formula  system  method  remark  result
the aqueous cleavage of the Ge-H bond of Ge(SiH3)3-H (a cluster model of SiGe) by HF2⁻  3 further explicit waters, etchant at 1 mol/L, direct path with no adduct  ωB97M-V/SMD//B3LYP-D4  this method missed its lab check  ΔE_el(separated reactants → reactant complex) -21.7 kJ/mol; electronic energy of the transition state relative to the separated reactants (Ge-F forms, Ge-H breaks and H transfer) 85.0 kJ/mol; electronic energy of the product complex relative to the isolated reactants -15.0 kJ/mol
wet-etch step in which HCl in water breaks the Al-N bond of the AlN cluster model Al(OH)2(H2O)-NHAl(OH)2(H2O)  via initial addition of the incoming ligand to the metal, 1 M etchant as a preformed complex, 3 added explicit waters  ωB97M-V/SMD//B3LYP-D4  this method missed its lab check; includes the metal's uptake of water; the metal may hold too few waters; forms with a further bridge, which can be much lower, were left out  ΔE_el(separated reactants → reactant complex) -117.0 kJ/mol; electronic energy of the first saddle point (Al–Cl bond formation) measured from the separated reactants -80.5 kJ/mol; electronic energy of the intermediate (bond intact, new non-water ligand on the metal) relative to separated reactants -99.2 kJ/mol; electronic energy of TS2 (Al-N bond cleavage) relative to the separated reactants -47.6 kJ/mol; electronic energy of the product complex relative to the isolated reactants -132.2 kJ/mol